Computed values

IrAg2Ca2O6 [#12] | r²SCAN shifted to the HSE06 gap | refractive index n_b at 589 nm: 2.30 | index of refraction at 25° to the a-axis for a wavelength of 589 nm: 2.33 | n (λ = 589 nm, E at 31° to c): 2.67
AuCuRb4As2 [#12] | r²SCAN+rVV10 shifted to the HSE06 gap | refractive index n_b at 589 nm: 2.54 | index of refraction at 34° to the a-axis for a wavelength of 589 nm: 3.06 | n (λ = 589 nm, E at 33° to c): 3.48